| Compound | Space group | Method | Calculated band-gap energy [eV] |
|---|---|---|---|
| LiMg6Cu | I4/mmm | DFT-r2SCAN | 0.00 |
| AgCu2SbS4 | I-42m | DFT-HSE06 | 0.70 |
| SrZn2Te3 | Cc | DD-RSH-CAM with spin-orbit coupling | 2.53 |
| AgNb8Mo3O30(O2) | P1 | DFT-HSE06 | 1.90 |